| Compound | Space group | System | Theory | Remark | Total magnetization of the cell [μ_B] | Maximum local spin moment [μ_B] |
|---|---|---|---|---|---|---|
| LaTeF | P4/nmm, No. 129 | arsenic-on-tellurium substitution, site fraction 1/8 | LDA | doubtful: the moment doesn't fit the electron count, so bands are partly filled on this k-mesh | 0.555 | 0.327 |
| WMo3S8 | Pmm2, No. 25 | neutral molybdenum vacancy defect (site 2 of 3), 24 atoms per supercell | PBE+D3(BJ) | doubtful: the moment doesn't fit the electron count, so bands are partly filled on this k-mesh | 1.813 | 0.237 |
| Bi2Te2Se | R-3m, No. 166 | neutral selenium-on-bismuth antisite defect, 35 atoms per supercell | PBE+D3(BJ) | doubtful: the moment doesn't fit the electron count, so bands are partly filled on this k-mesh | 0.748 | 0.129 |
| Cd2ZnS3 | P3m1 | Sb substituting for S (next to 4 Cd), 1 in 12 | r2SCAN | doubtful: the moment doesn't fit the electron count, so bands are partly filled on this k-mesh | 0.776 | 0.216 |
| beta-GaAlO3 | - | lead-on-gallium substitution, dopant: Pb, 16.7% | PBE | - | 0.958 | 0.211 |
| inverse spinel magnesium gallate | Imma, No. 74 | zinc-on-gallium substitution (4-fold site), site fraction 1/16 | PBE | doubtful: the moment doesn't fit the electron count, so bands are partly filled on this k-mesh | 0.850 | 0.113 |
| HfSTe | - | vanadium-on-hafnium substitution in a sheet, with 25% vanadium and +2% equibiaxial strain in the sheet plane | PBE | doubtful: the moment doesn't fit the electron count, so bands are partly filled on this k-mesh | 1.25 | 1.491 |
| TaNb5N6 | Pmm2, No. 25 | hafnium-on-niobium substitution (site 3 of 3), dopant: Hf, 10% | PBEsol | doubtful | 0.165 | 0.038 |
| AlBAs2 | I212121, No. 24 | neutral arsenic vacancy defect (site 3 of 3), 32 atoms per supercell | PBEsol+D3 | - | 1 | 0.058 |
| zinc oxide | P42/mnm, No. 136 | neutral zinc vacancy defect, biaxial ε∥ = +3% on (001), 32 atoms/cell | PBEsol | doubtful: the moment doesn't fit the electron count, so bands are partly filled on this k-mesh | 1.04 | 0.167 |
| cubic perovskite lithium barium fluoride | - | cobalt-on-lithium substitution, site fraction 1/8 | revPBE | - | 2 | 1.853 |
| Al3As2Sb | P3m1, No. 156 | germanium-on-antimony substitution, site fraction 1/4 | mBJ | doubtful: the moment doesn't fit the electron count, so bands are partly filled on this k-mesh | 0.556 | 0.105 |